First-principles data

1. amorphous Ga2O3, O atom (bonded to 3 Ga; 2.76 Å from the defect) at interstitial H (charge -1; as H on metal; nearest metals Ga at 1.5 Å, Ga at 2.5 Å, Ga at 2.8 Å, Ga at 3.2 Å and Ga at 3.4 Å): r²SCAN (remark: such values missed their lab check; a learned potential made the glass; usually not the lowest form at this charge) ¹⁷O C_Q 6.82 MHz, EFG asymmetry parameter η 0.45
2. rhombohedral bismuth selenide, Mn_i center, atoms exchanged with reservoirs of the pure elements: rev-vdW-DF2 with HSE06 band edges (remark: a lower state may be missing; not checked against measurements) formation energy with the Fermi level at midgap -0.36 eV, stable charge state q at midgap EF 2 e
3. the reaction Ni(tmeda)(C2H5)Cl* → Ni(tmeda)Cl* + C2H5* on Ni(111), tmeda: tetramethylethylenediamine: rev-vdW-DF2 (remark: the barrier may be too low, as DFT didn't follow the whole path) r(Ni···C) of the scissile bond in the transition structure 2.44 angstrom, magnitude of the imaginary frequency at the transition state in the rigid-slab approximation 114 cm⁻¹, transition-state net Bader charge of the adsorbate -0.21 e, ZPVE correction to the forward barrier height -0.01 eV
4. the reaction Pt(CH3)2(CO)2* → Pt(CH2)(CH3)(CO)2* + H* on Si-terminated PtSi(011) (axes b < a < c) precovered with 15.8 Si per nm², 1.58 nm² cell: rev-vdW-DF2 (remark: this method missed its lab check on clean surfaces' barriers; the surface itself rearranges; the search may have missed a lower arrangement of the layer; a lower path, on which other bonds change too, may exist) activation energy from the adsorbed reactant 1.42 eV, apparent activation barrier, referenced to the gas-phase reactant 0.34 eV